Computed values

gaseous tetrakis(tert-butoxo)hafnium (Hf(OtBu)4), C atom (bonded to 3 H and C; one of 12 alike), isolated molecule; PBEsol ΔSCF on r2SCAN+rVV10 geometries (remark: its lab check passed, but lacked some of these elements); C 1s core ionization energy (vacuum-level reference, calibrated using one measured peak): 290.06 eV; E$_{B}$(C 1s) − E$_{B}$(C 1s of C bonded to 4 H in gas-phase CH$_{4}$): -0.78 eV
pristine surface of amorphous InGaZnO$_{4}$, C atom (in C2H3O2; bonded to 3 H and C) of reacted acetic acid (split into C2H3O2 (on In and Zn) and H (on O)), at a coverage of 0.86/nm²; PBEsol ΔSCF on r2SCAN+rVV10 geometries (remark: its lab check passed, but had no case like this; one small patch, and a learned potential made the glass; other products may be lower); C 1s core-electron binding energy (CEBE) from the adsorbate-free substrate's vacuum level on a scale anchored to one measured line: 291.04 eV
adsorbate-free Cu (111) facet, C atom (in C6H18N3Ti; bonded to 3 H and N; one of 6 alike) of the adsorbed product of the step Ti(NMe2)4 → Ti(NMe2)3* + NMe2*, at a coverage of 1.14/nm²; r2SCAN ΔSCF on r2SCAN+rVV10 geometries (remark: its lab check passed, but had no case like this; the product may have lower forms); C 1s BE (vs. E$_{F}$, one-point calibration to experiment): 285.53 eV
adsorbate-free Mo (110) facet, C atom (bonded to 2 F and C, and to Mo of the surface) of intact adsorbed hexafluorobutadiene, at a coverage of 0.89/nm²; r2SCAN ΔSCF on r2SCAN+rVV10 geometries (remark: its lab check passed, but had no case like this; at best metastable, as a reacted form is lower); C 1s BE (vs. E$_{F}$, one-point calibration to experiment): 287.55 eV
RuAl(110) (clean surface), C atom (bonded to 3 H and Si; one of 6 alike) of intact adsorbed SiMe3(NHSiMe3), at a coverage of 1.00/nm²; RPBE ΔSCF on r2SCAN+rVV10 geometries (remark: its lab check passed, but had no case like this; at best metastable, as a reacted form is lower; the hole is probably overscreened in this small cell; a charge-transfer final state, so the main line may lie higher); C 1s BE (vs. E$_{F}$, one-point calibration to experiment): 284.92 eV
non-crystalline SiO$_{2}$ carrying 4.1 OH per nm² of surface, C atom (in C2H8NOSi; bonded to 3 H and N; one of 2 alike) of the adsorbed product of the step O-SiH(NMe2)2* + H2O → O-SiH(NMe2)(OH)* + HNMe2 (earlier: SiH(NMe2)3 binds at O-H and loses NMe2 as HNMe2), at a coverage of 0.69/nm²; r2SCAN ΔSCF on r2SCAN+rVV10 geometries (remark: its lab check passed, but had no case like this; one small patch, and a learned potential made the glass; the surface is metastable, as it has a lower form; the product may have lower forms); C 1s core-electron binding energy (CEBE) from the adsorbate-free substrate's vacuum level on a scale anchored to one measured line: 291.32 eV
adsorbate-free Ru (0001) facet, C atom (bonded to H and 2 C; one of 2 alike) of intact adsorbed Mo(C6H6)2, at a coverage of 0.99/nm²; r2SCAN ΔSCF on r2SCAN+rVV10 geometries (remark: its lab check passed, but had no case like this; partly dissociated, with a bond stretched by over 18%; at best metastable, as a reacted form is lower); C 1s BE (vs. E$_{F}$, one-point calibration to experiment): 284.32 eV
gaseous tris(N,N'-diisopropylformamidinato)yttrium (Y(iPr-fmd)3), C atom (bonded to H, 2 N and Y; one of 3 alike), isolated molecule; RPBE ΔSCF on r2SCAN+rVV10 geometries (remark: its lab check passed, but lacked some of these elements); C 1s core ionization energy (vacuum-level reference, calibrated using one measured peak): 291.18 eV; E$_{B}$(C 1s) − E$_{B}$(C 1s of C bonded to 4 H in gas-phase CH$_{4}$): 0.34 eV